Computed values

CdS6I2 in C2/m by r2SCAN+rVV10 => average volume of cadmium atoms by Bader partitioning 18.0 Å³, average volume of sulfur atoms by Bader partitioning 23.9 Å³, average volume of iodine atoms by Bader partitioning 44.3 Å³
AgTaO₃ in R3̄ by r2SCAN => average volume of silver atoms by Bader partitioning 18.2 Å³, average volume of tantalum atoms by Bader partitioning 9.3 Å³, average volume of oxygen atoms by Bader partitioning 13.5 Å³
Nb32N3 in P2/m by r2SCAN => average volume of niobium atoms by Bader partitioning 17.7 Å³, average volume of nitrogen atoms by Bader partitioning 10.2 Å³
La₂TiPdAs₂O₂ in P4̄m2 by r2SCAN => average volume of lanthanum atoms by Bader partitioning 19.9 Å³, average volume of titanium atoms by Bader partitioning 11.1 Å³, average volume of palladium atoms by Bader partitioning 21.0 Å³, average volume of arsenic atoms by Bader partitioning 27.2 Å³, average volume of oxygen atoms by Bader partitioning 13.5 Å³
Ca₄Sb₃ in Pbam by r2SCAN+rVV10 => average volume of calcium atoms by Bader partitioning 15.6 Å³, average volume of antimony atoms by Bader partitioning 50.1 Å³
Y₄PNSe₂ in P2/m by r2SCAN => average volume of yttrium atoms by Bader partitioning 15.2 Å³, average volume of phosphorus atoms by Bader partitioning 28.8 Å³, average volume of nitrogen atoms by Bader partitioning 19.2 Å³, average volume of selenium atoms by Bader partitioning 30.7 Å³
SbTe in P3̄m1 by r2SCAN+rVV10 => average volume of antimony atoms by Bader partitioning 28.2 Å³, average volume of tellurium atoms by Bader partitioning 36.6 Å³
Sc₅CoRh₄ in P4/mmm by r2SCAN => average volume of scandium atoms by Bader partitioning 10.2 Å³, average volume of cobalt atoms by Bader partitioning 20.2 Å³, average volume of rhodium atoms by Bader partitioning 23.0 Å³
HfZrCoNi in F-43m by r2SCAN => average volume of hafnium atoms by Bader partitioning 14.7 Å³, average volume of zirconium atoms by Bader partitioning 14.1 Å³, average volume of cobalt atoms by Bader partitioning 18.0 Å³, average volume of nickel atoms by Bader partitioning 17.8 Å³
Ag2InGaO4 in P-3m1 by r2SCAN => average volume of silver atoms by Bader partitioning 19.4 Å³, average volume of indium atoms by Bader partitioning 10.9 Å³, average volume of gallium atoms by Bader partitioning 7.8 Å³, average volume of oxygen atoms by Bader partitioning 12.3 Å³
C₁₈H₂₆MgN₈O₁₀S₂ in P1̄ by r2SCAN+rVV10 => average volume of magnesium atoms by Bader partitioning 4.6 Å³, average volume of carbon atoms by Bader partitioning 9.7 Å³, average volume of oxygen atoms by Bader partitioning 18.2 Å³, average volume of nitrogen atoms by Bader partitioning 12.7 Å³, average volume of hydrogen atoms by Bader partitioning 4.3 Å³, average volume of sulfur atoms by Bader partitioning 23.9 Å³
Sr6In2ON in Fm-3m by r2SCAN+rVV10 => average volume of strontium atoms by Bader partitioning 21.4 Å³, average volume of indium atoms by Bader partitioning 58.3 Å³, average volume of oxygen atoms by Bader partitioning 18.3 Å³, average volume of nitrogen atoms by Bader partitioning 21.0 Å³
SnRuSbO₆ in P4₂nm by r2SCAN => average volume of tin atoms by Bader partitioning 9.9 Å³, average volume of ruthenium atoms by Bader partitioning 11.9 Å³, average volume of antimony atoms by Bader partitioning 9.3 Å³, average volume of oxygen atoms by Bader partitioning 12.1 Å³
Ca3V2Si4O14 in C2/c by r2SCAN+U => average volume of calcium atoms by Bader partitioning 12.3 Å³, average volume of vanadium atoms by Bader partitioning 8.1 Å³, average volume of silicon atoms by Bader partitioning 2.8 Å³, average volume of oxygen atoms by Bader partitioning 14.7 Å³
Rb₂ZnCo₃F₁₂ in P1̄ by r2SCAN+U => average volume of rubidium atoms by Bader partitioning 30.0 Å³, average volume of zinc atoms by Bader partitioning 8.4 Å³, average volume of cobalt atoms by Bader partitioning 7.7 Å³, average volume of fluorine atoms by Bader partitioning 14.8 Å³
Ni₅GeB₂ in I4/mcm by r2SCAN => average volume of nickel atoms by Bader partitioning 10.1 Å³, average volume of germanium atoms by Bader partitioning 12.9 Å³, average volume of boron atoms by Bader partitioning 7.2 Å³
PdPtAu in C2/m by r2SCAN => average volume of palladium atoms by Bader partitioning 14.5 Å³, average volume of platinum atoms by Bader partitioning 16.5 Å³, average volume of gold atoms by Bader partitioning 16.6 Å³
Cs₂NaBAs₂ in C2/m by r2SCAN+rVV10 => average volume of cesium atoms by Bader partitioning 40.9 Å³, average volume of sodium atoms by Bader partitioning 11.1 Å³, average volume of boron atoms by Bader partitioning 16.3 Å³, average volume of arsenic atoms by Bader partitioning 44.8 Å³
Ca2TaIr4Ge3 in P-4m2 by r2SCAN => average volume of calcium atoms by Bader partitioning 13.0 Å³, average volume of tantalum atoms by Bader partitioning 15.2 Å³, average volume of iridium atoms by Bader partitioning 23.8 Å³, average volume of germanium atoms by Bader partitioning 15.8 Å³
Zr₁₀In₃Sb₃ in P6̄2m by r2SCAN => average volume of zirconium atoms by Bader partitioning 18.6 Å³, average volume of indium atoms by Bader partitioning 28.2 Å³, average volume of antimony atoms by Bader partitioning 30.7 Å³
La₃PdO in Pnma by r2SCAN => average volume of lanthanum atoms by Bader partitioning 25.8 Å³, average volume of palladium atoms by Bader partitioning 32.3 Å³, average volume of oxygen atoms by Bader partitioning 13.8 Å³
Pd2ZrIn in P63/mmc by r2SCAN => average volume of palladium atoms by Bader partitioning 20.4 Å³, average volume of zirconium atoms by Bader partitioning 14.9 Å³, average volume of indium atoms by Bader partitioning 18.6 Å³
Y₃IrSn₂ in Pnma by r2SCAN => average volume of yttrium atoms by Bader partitioning 17.7 Å³, average volume of iridium atoms by Bader partitioning 29.4 Å³, average volume of tin atoms by Bader partitioning 37.3 Å³
Ba₄IrBr₃ in P2/c by r2SCAN+rVV10 => average volume of barium atoms by Bader partitioning 30.8 Å³, average volume of iridium atoms by Bader partitioning 44.6 Å³, average volume of bromine atoms by Bader partitioning 42.2 Å³